| Crystal | Space group | Theory | Theoretical band gap E$_g$ [eV] |
|---|---|---|---|
| Rb$_2$Mo$_2$O$_7$ (rubidium dimolybdate) | C2/c, #15 | r²SCAN | 4.4 |
| SrIF (strontium fluoroiodide) | Pnma, #62 | DD-r2SCANH with spin-orbit coupling | 6.5 |
| Mo$_5$V$_2$S$_{13}$ | R3, #146 | r²SCAN | 0.2 |
| TlBO3 | P6322 | HSE | 2.0 |
| NaSbClF$_5$ | P1, #1 | HSE | 5.5 |
| Al$_5$CuSe$_8$ | F-43m, #216 | HSE | 1.7 |
| tetragonal PbTiO3 | P4mm | HSE | 3.1 |
| PtLaSb | P6$_3$/mmc, #194 | r²SCAN | 0.0 |